Simulation summary

Cu2 Ge2 Mg1 Zn1 (P4/nmm) was studied in DFT-r2SCAN, where its line resistivity at 8 nm linewidth and 300 K (square cross-section, r2SCAN) equals 19.0 micro-ohm cm.
Within DFT-r2SCAN, Pd2 Zr1 (I4/mmm) is found to have a line resistivity at 8 nm linewidth and 300 K (square cross-section, r2SCAN) of 26.4 micro-ohm cm.
Nb1 Pb1 S2 (P-6m2) was studied in DFT-r2SCAN, where its line resistivity at 8 nm linewidth and 300 K (square cross-section, r2SCAN) equals 27.3 micro-ohm cm.
Within DFT-r2SCAN, KBaNb2O6 (P4/mmm) is found to have a line resistivity at 8 nm linewidth and 300 K (square cross-section, r2SCAN) of 35.6 micro-ohm cm.
Au1 Si1 Th1 (P-6m2) was studied in DFT-r2SCAN, where its line resistivity at 8 nm linewidth and 300 K (square cross-section, r2SCAN) equals 127.3 micro-ohm cm.
Within DFT-r2SCAN, La1 Os1 Pt1 Si2 (I-4m2) is found to have a line resistivity at 8 nm linewidth and 300 K (square cross-section, r2SCAN) of 19.0 micro-ohm cm.
Within DFT-r2SCAN, Ge1 In1 Pd5 (P4/mmm) is found to have a line resistivity at 8 nm linewidth and 300 K (square cross-section, r2SCAN) of 20.5 micro-ohm cm.
C1 Na1 O2 Zr2 (P-3m1) was studied in DFT-r2SCAN, where its line resistivity at 8 nm linewidth and 300 K (square cross-section, r2SCAN) equals 30.2 micro-ohm cm.
Within DFT-r2SCAN, L12 ZrRh3 (Pm-3m) is found to have a line resistivity at 8 nm linewidth and 300 K (square cross-section, r2SCAN) of 19.4 micro-ohm cm.
D022-TiGa3 (I4/mmm) was studied in DFT-r2SCAN, where its line resistivity at 8 nm linewidth and 300 K (square cross-section, r2SCAN) equals 28.3 micro-ohm cm.
Ag5 Pd4 Pr1 (P4/mmm) was studied in DFT-r2SCAN, where its line resistivity at 8 nm linewidth and 300 K (square cross-section, r2SCAN) equals 19.2 micro-ohm cm.
K2Cd2SnP (P4mm) was studied in DFT-r2SCAN, where its line resistivity at 8 nm linewidth and 300 K (square cross-section, r2SCAN) equals 27.5 micro-ohm cm.